DFT results

(001) facet of monoclinic ZrO2 hydroxylated to 7.5 bridging OH sites per nm², band of the bend of OH bonded to two Zr (the highest in wavenumber of 4 such; 3 modes per cell) at the reacting site before the step O-H* + SiMe3(NMe2) → O-SiMe3* + HNMe2, 1.1 nm² cell
functional: r²SCAN+rVV10
remark: such values missed their lab check in r2SCAN+rVV10
harmonic vibrational frequency (intensity-weighted average): 1033 cm-1
harmonic frequency of the deuterated isotopologue (D replacing H): 749 cm-1

bare Mo(110) surface, band of the bend of SiH bonded to three Mo (the higher in wavenumber of 2 such; one mode per cell) at the reacting site before the step Cl* + SiH3* → SiH3Cl (earlier: SiH3Cl dissociates at its bond to Cl), 1.1 nm² cell
functional: r²SCAN+rVV10
remark: such values missed their lab check in r2SCAN+rVV10
harmonic frequency: 656 cm-1
harmonic frequency of the deuterated isotopologue (D replacing H): 482 cm-1

β-Si3N4(0001) with 6.0 NH2/nm² and 6.0 NH/nm², band of the rock of CH3 bonded to Si (the higher in wavenumber of 2 such; 2 modes per cell) at the reacting site after the step N-H* + SiMe3(NMe2) → N-SiMe2(NMe2)* + CH4, 1.5 nm² cell
functional: rev-vdW-DF2
remark: such values missed their lab check in r2SCAN+rVV10; the product may have lower forms
harmonic vibrational frequency (intensity-weighted average): 830 cm-1

cubic In2O3, N_O-Zn_In pair, charge +4, C1 symmetry, further mode above the host's phonon bands: the highest of 3 calculated, largest on an O with 4 In as neighbours
functional: r2SCAN
remark: the defect has a further local mode, which wasn't calculated
harmonic vibrational frequency: 665 cm-1

bare Ru(0001) surface, band of the antisymmetric C-H stretch of CH3 bonded to Si (2 modes per cell) at the reacting site after the step SiHMe3 → SiMe3* + H*, 1.0 nm² cell
functional: r²SCAN+rVV10
remark: such values missed their lab check in r2SCAN+rVV10; the product may have lower forms
harmonic vibrational frequency (intensity-weighted average): 3087 cm-1
anharmonic wavenumber estimated from a Morse potential: 2959 cm-1
harmonic frequency of the deuterated isotopologue (D replacing H): 2284 cm-1

hexagonal GaN, Mn_Ga-Si_Ga pair, charge +1, Cs symmetry, local vibrational mode: the highest of 8, mainly a stretch of N-Si
functional: PBEsol at r²SCAN's lattice
harmonic vibrational frequency: 780 cm-1

2H-WSe2, V_Se-H_i pair, 2H polytype, at the measured lattice, charge 0, Cs symmetry, local vibrational mode: the 3rd highest of 3, a bend or wag of H across its bonds to W and W
functional: HSE06
harmonic vibrational frequency: 512 cm-1

2H-MoS2 in P63/mmc, N on S's site next to N on S's site, 2H polytype, at the measured lattice, charge 0, D3h symmetry, local vibrational mode: the highest of 4, mainly a stretch of N-N
functional: PBEsol
remark: the structure may be metastable in r2SCAN
harmonic vibrational frequency: 789 cm-1

hydroxylated m-HfO2(-111) with 2.3 terminal and 2.3 bridging OH groups per nm², band of the bend of OH bonded to two Hf (the higher in wavenumber of 2 such; 3 modes per cell) at the reacting site before the step O-H* + TiCl4 → O-TiCl3* + HCl, 1.3 nm² cell
functional: PBEsol
remark: such values missed their lab check in r2SCAN+rVV10
harmonic vibrational frequency (intensity-weighted average): 1136 cm-1

bare Ir(111), band of the Ir-O stretch of O bonded to Ir and Mo (2 modes per cell) at the reacting site before the step MoO2Cl* → MoO2* + Cl* (earlier: MoO2Cl2 dissociates at its bond to Cl), 1.0 nm² cell
functional: rev-vdW-DF2
remark: such values missed their lab check in r2SCAN+rVV10
harmonic vibrational frequency (intensity-weighted average): 346 cm-1

cubic BAs in F-43m, C on As's site next to a vacancy of B, charge -1, C3v symmetry, local vibrational mode: the highest of 5, 2-fold degenerate
functional: PBEsol at r²SCAN's lattice
remark: the ground state's spin is unsure; another spin is lower in r2SCAN
harmonic vibrational frequency (64-site supercell, single k-point): 903 cm-1

α-cristobalite SiO2(101) slab bearing 4.9 single silanols (≡Si-OH) per square nanometer of surface, band of the O-H stretch of OH bonded to Hf and Si (one mode per cell) at the reacting site after the step O-H* + Hf(OEt)4 → O-Hf(OEt)3* + EtOH, 1.6 nm² cell
functional: PBEsol
remark: such values missed their lab check in r2SCAN+rVV10; the product may have lower forms
harmonic frequency: 3485 cm-1

a-InGaZnO4 terminated by OH at an areal density of 6.9 nm⁻², band of the bend of OH bonded to Ga and In (the 4th highest in wavenumber of 4 such; one mode per cell) at the reacting site before the step O-H* + WF6 → O-WF5* + HF, 1.2 nm² cell
functional: r²SCAN+rVV10
remark: such values missed their lab check in r2SCAN+rVV10; one small patch, and a learned potential made the glass; less sure, as it couples to atoms that were held
harmonic frequency: 392 cm-1
harmonic frequency of the deuterated isotopologue (D replacing H): 316 cm-1

cubic Sc2O3, Mg_Sc-N_O pair, charge 0, C1 symmetry, local vibrational mode: the only one
functional: HSE06 at r²SCAN's lattice
remark: its lab check passed, but had no case like this
harmonic vibrational frequency: 806 cm-1

β-Ga2O3 in C2/m, Be on Ga's site next to Cl on O's site, charge +2, at a 4-fold site of Ga and a 3-fold site of O, C1 symmetry, local vibrational mode: the highest of 2
functional: RPBE at r²SCAN's lattice
remark: its lab check passed, but had no case like this; the ground state's spin is unsure
harmonic vibrational frequency: 908 cm-1

bare Co(0001), band of the bend of CH bonded to two C and Co (mixed with the bend of CH bonded to two C; the 2nd highest in wavenumber of 3 such; 2 modes per cell) at the reacting site after the step aniline → NHPh* + H* (aniline dissociates at a bond to H), 0.8 nm² cell
functional: rev-vdW-DF2
remark: such values missed their lab check in r2SCAN+rVV10; the product may have lower forms
harmonic vibrational frequency (intensity-weighted average): 1085 cm-1